gas-phase dissociative ionization e⁻ + HfI(NMe2) → HfI⁺ + NMe2 + 2 e⁻ / ωB97M-V//ωB97X-D3(BJ) (remark: not checked against measurements; spin-contaminated) / thermochemical onset at 0 K 10.95 eV
gas-phase dissociative electron attachment e⁻ + AsHMe → AsH⁻ + CH3 / r2SCAN-D4//ωB97X-D3(BJ) (remark: not checked against measurements) / thermochemical onset at 0 K 1.32 eV
gas-phase dissociative electron attachment e⁻ + Mo(MeCp)(CO) → Mo(CO) + MeCp⁻ / PBE0-D3(BJ)//ωB97X-D3(BJ) (remark: not checked against measurements; a ground state's spin is unsure) / thermochemical onset at 0 K 2.39 eV
the gas-phase dissociative ionization e⁻ + SiF(OSiH3) → SiF + SiH3O⁺ (rearranged) + 2 e⁻ / PBE0-D3(BJ)//ωB97X-D3(BJ) (remark: not checked against measurements) / thermochemical onset at 0 K 11.74 eV
Zr(OH)$_{3}$⁺ + F + 2e⁻ channel in electron ionization of gaseous ZrF(OH)$_{3}$ / r2SCAN-D4//ωB97X-D3(BJ) (remark: not checked against measurements) / thermochemical onset at 0 K 12.99 eV
gas-phase dissociative electron attachment e⁻ + Ta(NEt)F3 → TaF3 + NEt⁻ / PBE0-D3(BJ)//ωB97X-D3(BJ) (remark: not checked against measurements) / thermochemical onset at 0 K 5.60 eV
gas-phase dissociative electron attachment e⁻ + GeMe2F → GeMe2⁻ + F / PBE0-D3(BJ)//ωB97X-D3(BJ) (remark: not checked against measurements) / thermochemical onset at 0 K 3.77 eV
EI fragmentation ZrCl + e⁻ → Cl⁺ + Zr + 2e⁻ in the gas phase / ωB97M-V//ωB97X-D3(BJ) (remark: not checked against measurements; a ground state's spin is unsure; an atom's spin-orbit lowering may be too small) / thermochemical onset at 0 K 17.62 eV
reaction TeO$_{2}$F$_{2}$(g) + e⁻ → TeO$_{2}$F⁺(g, rearranged) + F⁻(g) + e⁻ / PBE0-D3(BJ)//ωB97X-D3(BJ) (remark: not checked against measurements) / thermochemical onset at 0 K 10.00 eV
the gas-phase dissociative ionization e⁻ + TeBr4 → TeBr3⁺ + Br + 2 e⁻ / CCSD(T)//ωB97X-D3(BJ) (remark: not checked against measurements) / thermochemical onset at 0 K 9.31 eV
gas-phase dissociative ionization e⁻ + SbEt2 → SbEt + C2H5⁺ + 2 e⁻ / r2SCAN-D4//ωB97X-D3(BJ) (remark: not checked against measurements) / thermochemical onset at 0 K 10.20 eV
gas-phase ion-pair formation e⁻ + SiHMe(OEt) → SiHMe⁻ + OEt⁺ (rearranged) + e⁻ / r2SCAN-D4//ωB97X-D3(BJ) (remark: not checked against measurements) / thermochemical onset at 0 K 9.33 eV
gas-phase dissociative ionization e⁻ + ZrF4(PMe3) → ZrF3(PMe3)⁺ + F + 2 e⁻ / B2GP-PLYP-D3(BJ)//ωB97X-D3(BJ) (remark: not checked against measurements) / thermochemical onset at 0 K 12.14 eV
gas-phase ion-pair formation e⁻ + AgCl(CNMe) → Ag(CNMe)⁺ + Cl⁻ + e⁻, CNMe: methyl isocyanide / r2SCAN-D4//ωB97X-D3(BJ) (remark: not checked against measurements) / thermochemical onset at 0 K 6.67 eV
gas-phase ion-pair dissociation e⁻ + AlH(OH) → Al(OH)⁺ + H⁻ + e⁻ / PBE0-D3(BJ)//ωB97X-D3(BJ) (remark: not checked against measurements) / thermochemical onset at 0 K 9.82 eV
dissociative (e,2e) reaction of gas-phase SF$_{2}$Br leading to neutral SF$_{2}$ and the Br⁺ ion / ωB97M-V//ωB97X-D3(BJ) (remark: not checked against measurements) / thermochemical onset at 0 K 12.15 eV